First-principles data

formula & space group & system & method & remark & result \\
\hline
MnCoNi₄ & Pmm2, orthorhombic & P = 20 GPa & DFT (r2SCAN) & - & lowest zone-center optical phonon frequency (negative if imaginary) 109.5 cm-1 \\
Ag₂ZnGeS₄ & I4̄2m, tetragonal & - & hybrid DFT (HSE06) & without LO-TO splitting & highest-frequency Γ mode without LO–TO splitting 383 cm-1 \\
KBaHgBi & F4̄3m, cubic & - & DFT-PBEsol & - & cell volume per atom 35.3 Å³/atom \\
PdAgO2 & Pmmm & - & hybrid DFT (HSE06) & - & density of states within about 0.4 eV of the Fermi energy 0.228 states/eV per atom \\